DFT-r2SCAN run on SrZrPI [R3m], Ca substituting for Sr, 1 in 7 finished: lattice constant a = 4.090 Å, lattice constant c = 22.67 Å, mean distance between the dopant and its 3 nearest neighbours = 2.802 Å, atomic volume change ΔΩ/Ω0 = -0.901 %